Calculated properties

Crystal, Symmetry, Theory, Result
rhombohedral BiSb3Te6, "R3m, rhombohedral", r2SCAN shifted to the HSE06 gap + SOC, calculated absorption onset relative to the band gap 0.09 eV; direct absorption onset at α = 10 μm⁻¹ 0.83 eV; direct-transition absorption coefficient α(589 nm) 110 per μm; ideal PCE at 0.5 μm absorber thickness (direct transitions only) 1.7 %
monoclinic Cs3NaTc2O8 (cesium sodium technetium oxide), "C2/m, monoclinic", DFT (r2SCAN), mean combined spin moment of each Tc atom and the polarization it induces 1 μB
C18H16F4N2, P-1, r2SCAN+rVV10 shifted to the HSE06 gap, "refractive index (589 nm, 46° from c) 1.50; refractive index (589 nm, 48° from c) 1.82; index of refraction at 36° to the b-axis for a wavelength of 589 nm 2.03"
hexagonal intermetallic VRuRh, "P63/mmc, hexagonal", DFT (r2SCAN), formation energy from the elements -0.32 eV/atom